Formula & Space group & System & Functional & Remark & Result \\
\hline
CH3CH(CH3)OH adsorbed on Mo(110) precovered with 3.6 PF3 per nm² & - & 1.12 nm² cell & rev-vdW-DF2 & this method missed its lab check on clean surfaces & adsorbate binding energy (negative = attractive) -1.39 eV; adsorption energy difference from the bare surface (positive if weaker) -0.36 eV \\
non-crystalline In-Ga oxide of metal composition In:Ga = 1:5 & - & O atom (bonded to 3 Ga; to 1 In and 2 Ga without the defect; 3.83 Å from the defect) at an O vacancy holding one H (charge -1; as H on metal; the missing O was bonded to 1 In and 2 Ga; nearest metals In at 1.8 Å, Ga at 2.0 Å, Ga at 2.2 Å, Ga at 3.3 Å and Ga at 3.5 Å) & r2SCAN meta-GGA & such values missed their lab check; a learned potential made the glass; metals trap two of the electrons, and in HSE06 such forms are almost never as stable as charge +1 & C_Q(¹⁷O) 5.48 MHz; EFG tensor asymmetry 0.30 \\
3C-silicon carbide & - & iron replacing silicon, 3C polytype, charge +2, spin 1, about Td symmetry, nucleus: Si with 4 C at 1.88 to 1.89 Å, 5.34 Å from the atom with the most spin, mean of 12 alike & r2SCAN on HSE06 geometries & may be spin-contaminated & spin density integrated over the atom's Voronoi cell 0.000 electrons \\
Ge(111) with a single hydrogen atom chemisorbed on each first-layer germanium atom & - & etch step (*Ge)GeCl3 + HF(g) + H2O(g) → *GeH + GeCl3F(g) + H2O(g) (HF breaking the last Ge-Ge back bond, with H2O as the proton's relay), simulation box with 1.25 nm² in-plane area & r2SCAN+rVV10 & - & Δμ$_{z}$ per cell (TS − initial surface, z pointing out of the surface) 0.11 e Å; q$_{Hirshfeld}$(reacting F, TS) -0.22 e; q$_{Hirshfeld}$(reacting O, TS) -0.14 e; Δμ$_{⊥}$ per cell (outward positive, post-step minus pre-step surface, any gas product gone) 0.45 e Å \\
bare Au(111) following oxygen adsorption, 3.4 × 10¹⁴ cm⁻² O added & - & removal of one surface atom as AuO(g), periodic surface cell, 0.87 nm² in area & r2SCAN+rVV10 & not checked against measurements; a rebuilt layer, which a real surface needn't reach; an upper bound & ΔE$_{removal}$ at the most favorable site found, with any ligands drawn from the surface 4.61 eV \\
α-gallium nitride & - & complex formed by interstitial fluorine and scandium replacing gallium, charge -1, atom: Sc with 1 F at 1.97 Å and 4 N at 2.09 to 2.15 Å, part of the defect & r2SCAN meta-GGA & - & ground-state partial charge on scandium from Bader analysis 1.93 e \\
CCCHO* → CCCO* + H* on Rh(100) & - & - & r2SCAN+rVV10//rev-vdW-DF2 & not checked against measurements & reaction energy with each species adsorbed separately 0.14 eV \\
amorphous In-Ga oxide (In:Ga = 1:1) & - & H atom (neighbours Ga at 1.54 Å (which has 3 O); nearest O at 2.45 and 2.68 Å) at interstitial H (charge -1; as H on metal; nearest metals Ga at 1.5 Å, Ga at 2.6 Å, Ga at 2.9 Å, In at 2.9 Å and Ga at 3.0 Å) & HSE06 on r2SCAN geometries & such values missed their lab check, which had only other elements; a learned potential made the glass; usually not the lowest form at this charge; includes a lasting rearrangement of the glass & C_Q(²H) 0.081 MHz; EFG tensor asymmetry 0.04 \\
AsGaIn≡As• centre near the interface of Al$_{2}$O$_{3}$ on As-terminated In$_{0.5}$Ga$_{0.5}$As(001) & - & 1.4 Å into the In0.5Ga0.5As from interface 2, the lower As-terminated (001) face of In0.5Ga0.5As against Al2O3, total charge 0, reaction: As-H → H in one of that atom's back bonds & r2SCAN + transition-state theory with a kT/h prefactor & one path at one site in one model; the bonds that change differ from those named; not checked against measurements & log10 k_−1 (k_−1 in s⁻¹, reverse step, ZPE-corrected) at 125 °C -3.2; log10 k_−1 (k_−1 in s⁻¹, reverse step, ZPE-corrected) at 400 °C 3.6 \\
the gas-phase dissociative ionization e⁻ + SiMe2F(NHSiMe3) → SiMe2F⁺ + NHSiMe3 + 2 e⁻ & - & - & CCSD(T)//ωB97X-D3(BJ) & not checked against measurements & thermodynamic threshold energy at 0 K 11.99 eV \\
a Si dangling bond (backed by two Si and one Ge) with As in place of the Si near the interface of SiO2 on Si0.5Ge0.5(001) strained to Si & - & 0.8 Å into the Si0.5Ge0.5 from interface 2 & r2SCAN meta-GGA & one site in one model; not checked against measurements & passivation reaction energy (negative if exothermic) exchanging atoms with grey As and Si (Fermi level at mid-gap of Si0.5Ge0.5) -1.34 eV \\
aqueous H$_{2}$O$_{2}$ oxidation, with HCl participating, of the Ge–Si bond in a cluster mimicking SiGe (GeH(SiH$_{3}$)(OH)-SiH$_{3}$) & - & 1 mol dm⁻³ preassociated etchant, 3 further water molecules treated explicitly, oxidation in more than one elementary step & ωB97M-V/SMD//B3LYP-D4 & this method missed its lab check & free energy of the pre-reaction complex with respect to the isolated reactants at 25 °C 9.4 kJ mol⁻¹; ΔG(separated reactants → TS1) for Si-O formation with 2 H transfers at 25 °C 78.8 kJ mol⁻¹; IM1 Gibbs energy minus the sum of the isolated reactant Gibbs energies (bond unbroken, T = 25 °C) 66.6 kJ mol⁻¹; Gibbs free energy of TS2 (Ge–Si bond cleavage) relative to the separated reactants at 25 °C 88.6 kJ mol⁻¹; relative Gibbs free energy of intermediate 2 at 25 °C (bond broken and not replaced, separated reactants = 0) 46.8 kJ mol⁻¹; Gibbs energy of the third transition state relative to the separated reactants (Ge-O forms, O-O breaks and H transfer, 25 °C) 84.6 kJ/mol \\
single Ag adatom on bare rutile TiO2(110) & - & - & transition-state theory on PBEsol with r2SCAN+rVV10's prefactor & the same calculation in r2SCAN+rVV10 missed its lab check on barriers; the search for paths was incomplete; a saddle lies slightly off the traced path; depends on the slab's thickness; the prefactor is assumed, and may be tenfold off & single-path hopping rate in the second most favorable direction at 25 °C 1700 s⁻¹; single-path hopping rate in the second most favorable direction at 100 °C 96000 s⁻¹; single-path hopping rate in the second most favorable direction at 250 °C 9.7e+06 s⁻¹; single-path hopping rate in the second most favorable direction at 400 °C 1.3e+08 s⁻¹ \\
gaseous Cu(acac)(NCMe) & - & name: (acetonitrile)(acetylacetonato)copper & G0W0@ωB97X-D3(BJ)//ωB97X-D3(BJ) & not checked against measurements & ionisation energy of occupied level 13, counted from the highest, degenerate levels grouped 13.7 eV; ionisation energy of occupied level 14, counted from the highest, degenerate levels grouped 14.3 eV; ionisation energy of occupied level 15, counted from the highest, degenerate levels grouped 15.2 eV; ionisation energy of occupied level 16, counted from the highest, degenerate levels grouped 15.4 eV; ionisation energy of occupied level 17, counted from the highest, degenerate levels grouped 16.0 eV; ionisation energy of occupied level 18, counted from the highest, degenerate levels grouped 16.6 eV \\
reaction Co(iPr-amd)2(g) + 2/3 Si3H8(g) → CoSi2(s) + 2 CH3CH(CH3)NCCH2(g) + 2 CH3CN(g) + C2H4(g) + 17/3 H2(g) & - & iPr-amd: N,N'-diisopropylacetamidinate & optB88-vdW//rev-vdW-DF2 & this method missed its lab check, putting depositions too far uphill & electronic contribution to the reaction energy 4.59 eV; reaction free energy at 200 °C with each gas at 1 bar -2.73 eV; reaction free energy at 300 °C with each gas at 1 bar -4.02 eV; reaction free energy at 400 °C with each gas at 1 bar -5.30 eV \\
gaseous WF3(NH2) & - & name: amidotrifluorotungsten & G0W0@ωB97X-D3(BJ)//ωB97X-D3(BJ) & not checked against measurements & ionisation energy of occupied level 7, counted from the highest, degenerate levels grouped 16.3 eV; ionisation energy of occupied level 8, counted from the highest, degenerate levels grouped 16.5 eV; ionisation energy of occupied level 9, counted from the highest, degenerate levels grouped 17.2 eV; ionisation energy of occupied level 10, counted from the highest, degenerate levels grouped 18.2 eV; ionisation energy of occupied level 11, counted from the highest, degenerate levels grouped 18.3 eV; ionisation energy of occupied level 12, counted from the highest, degenerate levels grouped 27.5 eV \\
Si (silicon) & Fd$\bar{3}$m, No. 227 & Ge_i at the 90° Shockley partial, Burgers vector 1/6⟨112⟩, line along ⟨110⟩, glide plane (111), core structure: glide set, with the double-period reconstruction, one defect per 15.4 Å of line & r2SCAN meta-GGA & - & distance between germanium and its closest atom in the bulk, charge +2 2.49 angstrom; Lowdin charge of Ge, bulk defect in charge state +2 0.24 e \\
isolated In atom on suspended defect-free graphene, strained 6% biaxially in tension & - & - & HSE06+rVV10 on r2SCAN+rVV10 geometries & not checked against measurements & ΔE‡ for passage through the sheet, relative to the landing site 8.98 eV \\
gas-phase ion-pair formation e⁻ + Te(NMe2) → Te⁻ + NMe2⁺ (rearranged) + e⁻ & - & - & r2SCAN-D4//ωB97X-D3(BJ) & not checked against measurements & thermodynamic threshold energy at 0 K 5.85 eV \\
ZrO$_{2}$($\bar{1}$11) (monoclinic, clean surface) & - & surface O atom (bonded to 3 Zr, and to Si of the adsorbate; 0.6 Å below the adsorbate-free surface's top heavy atom) beside intact adsorbed SiH3(NiPr2), 0.75 nm⁻² coverage & PBEsol ΔSCF on r2SCAN+rVV10 geometries & its lab check passed, but had no case like this & O 1s binding energy (referenced to the vacuum level of the adsorbate-free surface, calibrated to one measured line) 536.05 eV; O 1s BE shift from the substrate signal 0.71 eV \\
the aqueous cleavage of the B-N bond of B(NH2)2-NHB(NH2)2 (a cluster model of boron nitride) by H3PO4 & - & 3 further explicit waters, etchant at 1 mol/L, associative path & ωB97M-V/C-PCM//B3LYP-D4 & this method missed its lab check & free energy of the pre-reaction complex with respect to the isolated reactants at 25 °C 13.7 kJ mol⁻¹; Gibbs free energy difference ΔG at 25 °C of transition state 1 (B-O formation accompanied by H transfer) with respect to the sum of the isolated reactants 30.9 kJ mol⁻¹; relative free energy ΔG of the adduct IM1 at 25 °C (separated reactants taken as zero) -31.4 kJ mol⁻¹; Gibbs free energy of the second transition state (H transfer) relative to the separated reactants at 25 °C -18.4 kJ mol⁻¹; relative free energy at 25 °C of the adduct formed as the second intermediate, with the sum of the isolated reactants set to zero -5.0 kJ mol⁻¹; Gibbs free energy of TS3 (H transfer) relative to the separated reactants at 25 °C -19.8 kJ mol⁻¹ \\
H⁺ dissociation from aqueous [Ru(C$_{2}$O$_{4}$)$_{2}$(H$_{2}$O)$_{2}$]⁻ to form [Ru(C$_{2}$O$_{4}$)$_{2}$(OH)(H$_{2}$O)]²⁻ & - & ligand, in any protonation state: oxalate & ωB97M-V/C-PCM//B3LYP-D4 with no outer waters and a literature proton hydration energy & the same calculation in ωB97M-V/SMD missed its lab check & −log K$_{a}$ at 25 °C 3.2 \\
SiH3(NMe2) adsorbed on α-cristobalite SiO2(101) with 4.9 OCH3 per nm² & - & coverage 0.61 per nm², intact & HSE06-D3//r2SCAN+rVV10 & not checked against measurements; at best metastable, as a reacted form is lower in r2SCAN+rVV10 & electronic adsorption energy ΔE$_{ads}$, exothermic negative -0.46 eV \\
product complex of the gas-phase protolysis ScCp2Cl + HBr → ScCp2Br + HCl & - & multiplicity: singlet & ωB97M-V//ωB97X-D3(BJ) & not checked against measurements & relative enthalpy ΔH at 298 K (isolated reactants taken as zero) -44.9 kJ mol⁻¹ \\
Mo$_{3}$Si (trimolybdenum silicide) & Pm$\bar{3}$n, No. 223 & cobalt diffusion via vacancies, Mo-site substitutional–vacancy pair, vacancy also on the Mo site & RPBE on r2SCAN geometries & - & magnetic moment of Co in the lowest-energy state 0 μ_B \\
paraguanajuatite (bismuth selenide) & - & interstitial aluminum & DD-RSH-CAM & a further charge may be stable; a lower state may be missing; this method missed its lab check & highest thermodynamically stable charge state 3 e; q$_{min}$ (lowest stable charge state) 0.00 e \\
O-precovered Ru(0001) (0.25 ML, hcp sites, 2×2) & - & F atom (in F5W; bonded to W; F-W 1.83 Å; one of 2 alike) of the adsorbed product of the step WF6 → WF5* + F*, 0.99 nm⁻² coverage & r2SCAN on r2SCAN+rVV10 geometries & the product may have lower forms & Bader effective charge of fluorine in the ground state -0.58 e; Bader charge of F with the core hole (hole charge included) 0.04 e; adsorbate's uptake of Bader electrons in response to core ionisation (overstates the charge transfer) 0.80; initial-state ΔBE(F 1s) range across like atoms (max − min) 0.06 eV \\
gas-phase ion-pair formation e⁻ + SbMe2(NiPr2) → SbMe(NiPr2)⁺ + CH3⁻ + e⁻ & - & - & r2SCAN-D4//ωB97X-D3(BJ) & not checked against measurements & thermodynamic threshold energy at 0 K 8.48 eV \\
AbbA BccB-to-AbbA CaaC sliding transition of a parallel GaSe-type AlSe bilayer & - & anion positions in capital letters, lowest atomic plane first & rev-vdW-DF2 & not checked against measurements; sensitive to the choice of valence shells & energy per unit area required to separate the layers 16.15 meV/Å²; sliding activation barrier E$_{a}$ 13.37 meV per unit cell; interlayer sliding barrier per unit area 1.095 meV/Å²; maximum lateral force per unit area during interlayer sliding 254 MPa \\
bixbyite indium oxide & Ia$\bar{3}$, No. 206 & complex formed by a missing indium atom and titanium replacing indium, on In bonded to 6 O at 2.18 Å on average and In bonded to 6 O at 2.19 Å on average, magnetization 1 μB per cell at charge +1 and 0 μB per cell at charge 0 & DD-r2SCAN & one charge is never the lowest (negative U); such values missed their lab check & optical ionization energy (vertical) for electron detrapping from charge 0 2.70 eV \\
amorphous 3:2:1 indium-gallium-zinc oxide & - & O atom (neighbours In at 2.06 Å (which has 6 O), In at 2.06 Å (6 O), In at 2.13 Å (6 O); 3.76 Å from the defect) at interstitial H (charge -1; as H on metal; nearest metals Ga at 1.5 Å, In at 2.3 Å, Ga at 3.4 Å, Ga at 3.7 Å and Zn at 3.8 Å) & r2SCAN meta-GGA & not checked against measurements; a learned potential made the glass; usually not the lowest form at this charge; includes a lasting rearrangement of the glass; without the cell's charged background, about 0.2 eV higher per unit of positive charge; with the core hole its sign may differ & initial-state O 1s core-level binding energy shift relative to the O average in the defect-free film -0.87 eV; O 1s binding energy shift without final-state effects, relative to the same atom in the absence of the defect -0.66 eV \\
Ru_Al substitutional defect at the Σ9 (221)[1$\bar{1}$0] symmetric tilt GB in NiAl (CsCl type) & - & Al substitutional site, 1.7 Å off the boundary plane, 1 solute/0.74 nm² & r2SCAN meta-GGA & not checked against measurements & segregation energy relative to a substitutional site in bulk NiAl (negative = favorable segregation) -0.97 eV \\